{"compound": "gaseous Rh(OH)", "system": "name: hydroxorhodium", "method": "r2SCAN-D4//ωB97X-D3(BJ)", "remark": "not checked against measurements", "vertical IE [eV]": 8.24}
{"compound": "gaseous SnH3(SiH3)", "system": "name: trihydrido(silyl)tin", "method": "CCSD(T)//ωB97X-D3(BJ)", "remark": "not checked against measurements", "vertical IE [eV]": 10.16, "adiabatic ionisation potential (AIP) [eV]": 9.14}
{"compound": "gaseous CaO", "system": "name: calcium monoxide", "method": "ωB97M-V//ωB97X-D3(BJ)", "remark": "not checked against measurements", "vertical IE [eV]": 6.74, "adiabatic ionisation potential (AIP) [eV]": 6.52, "vertical electron affinity EA_v [eV]": 0.73, "EA_ad [eV]": 0.81, "anion vertical detachment energy [eV]": 0.84}
{"compound": "gaseous W(O)H", "system": "name: hydridooxotungsten", "method": "PBE0-D3(BJ)//ωB97X-D3(BJ)", "remark": "not checked against measurements", "vertical IE [eV]": 8.43, "adiabatic ionisation potential (AIP) [eV]": 7.93, "vertical electron affinity EA_v [eV]": 1.28, "EA_ad [eV]": 1.30, "anion vertical detachment energy [eV]": 1.32}
{"compound": "gaseous CH3OO", "system": "name: methylperoxyl radical", "method": "B2GP-PLYP-D3(BJ)//ωB97X-D3(BJ)", "remark": "not checked against measurements", "vertical IE [eV]": 10.55, "vertical electron affinity EA_v [eV]": 0.54, "anion vertical detachment energy [eV]": 1.47}
{"compound": "gaseous PMe2(NHtBu)", "system": "name: (tert-butylamino)dimethylphosphine", "method": "ωB97M-V//ωB97X-D3(BJ)", "remark": "not checked against measurements", "vertical IE [eV]": 8.42, "adiabatic ionisation potential (AIP) [eV]": 7.22}
{"compound": "gaseous LaMeCl2", "system": "name: dichloro(methyl)lanthanum", "method": "r2SCAN-D4//ωB97X-D3(BJ)", "remark": "not checked against measurements", "vertical IE [eV]": 8.67, "adiabatic ionisation potential (AIP) [eV]": 7.93, "vertical electron affinity EA_v [eV]": 1.13, "EA_ad [eV]": 1.20, "anion vertical detachment energy [eV]": 1.29}
{"compound": "gaseous SiCl(NCO)", "system": "name: chloro(isocyanato)silicon", "method": "CCSD(T)//ωB97X-D3(BJ)", "remark": "not checked against measurements", "vertical IE [eV]": 9.88, "adiabatic ionisation potential (AIP) [eV]": 9.37, "vertical electron affinity EA_v [eV]": 0.93, "EA_ad [eV]": 1.22, "anion vertical detachment energy [eV]": 1.47}
{"compound": "gaseous MoI", "system": "name: molybdenum monoiodide", "method": "ωB97M-V//ωB97X-D3(BJ)", "remark": "not checked against measurements; includes a large, rough spin-orbit shift", "vertical IE [eV]": 7.86, "adiabatic ionisation potential (AIP) [eV]": 7.85}
{"compound": "gaseous Sn(CH2Ph)Cl3", "system": "name: (benzyl)trichlorotin", "method": "ωB97M-V//ωB97X-D3(BJ)", "remark": "not checked against measurements", "vertical IE [eV]": 8.94, "adiabatic ionisation potential (AIP) [eV]": 8.59, "vertical electron affinity EA_v [eV]": 0.42, "EA_ad [eV]": 1.91, "anion vertical detachment energy [eV]": 3.44}
{"compound": "gaseous InHBr", "system": "name: bromohydridoindium", "method": "B2GP-PLYP-D3(BJ)//ωB97X-D3(BJ)", "remark": "not checked against measurements", "vertical IE [eV]": 8.24, "adiabatic ionisation potential (AIP) [eV]": 7.24, "vertical electron affinity EA_v [eV]": 1.71, "EA_ad [eV]": 2.22, "anion vertical detachment energy [eV]": 2.51}
{"compound": "gaseous AlH(OH)2", "system": "name: hydridodihydroxoaluminium", "method": "PBE0-D3(BJ)//ωB97X-D3(BJ)", "remark": "not checked against measurements", "vertical IE [eV]": 11.32}
{"compound": "gaseous B(GeH3)Cl2", "system": "name: dichloro(germyl)borane", "method": "B2GP-PLYP-D3(BJ)//ωB97X-D3(BJ)", "remark": "not checked against measurements", "vertical IE [eV]": 10.39, "adiabatic ionisation potential (AIP) [eV]": 9.48, "vertical electron affinity EA_v [eV]": 0.27, "EA_ad [eV]": 0.71, "anion vertical detachment energy [eV]": 1.37}
{"compound": "gaseous TaH", "system": "name: tantalum monohydride", "method": "ωB97M-V//ωB97X-D3(BJ)", "remark": "not checked against measurements; includes a large, rough spin-orbit shift; a ground state's spin is unsure", "vertical IE [eV]": 7.33, "adiabatic ionisation potential (AIP) [eV]": 7.33}
{"compound": "gaseous Mo(allyl)(CO)", "system": "name: (allyl)(carbonyl)molybdenum", "method": "ωB97M-V//ωB97X-D3(BJ)", "remark": "not checked against measurements; a ground state's spin is unsure", "vertical IE [eV]": 6.69, "adiabatic ionisation potential (AIP) [eV]": 6.28, "vertical electron affinity EA_v [eV]": 0.76, "EA_ad [eV]": 0.81, "anion vertical detachment energy [eV]": 0.81}
{"compound": "gaseous Ni(CO)2(N2)", "system": "name: dicarbonyl(dinitrogen)nickel", "method": "B2GP-PLYP-D3(BJ)//ωB97X-D3(BJ)", "remark": "not checked against measurements; the double hybrid and the other functionals disagree; an electronic state is unsure", "vertical IE [eV]": 9.72}